Crystal & Symmetry & Functional & Average volume per atom [Å³ per atom] \\
\hline
tetragonal LuGaH$_{4}$F$_{2}$ & I4/mmm, #139 & r2SCAN meta-GGA & 14 \\